| Formula | Space group | Functional | Bulk modulus [GPa] |
|---|---|---|---|
| Ga9Fe2Sr | P6/mmm | r²SCAN | 81 |
| SrNiGa2 | Cmcm | r²SCAN | 63 |